DFT results

r²SCAN ΔSCF on r²SCAN+rVV10 geometries gives a surface Mg atom (bonded to 5 O, and to N of the adsorbate; level with the adsorbate-free surface's top heavy atom) beside intact adsorbed aniline on clean MgO(100) (coverage 0.71 × 10¹⁴ cm⁻²) (remark: its calibration, in a metal, may not carry over) a Mg 2p3/2 core ionization energy (relative to the vacuum level of the surface with no adsorbate, calibrated using one experimental peak) of 53.54 eV.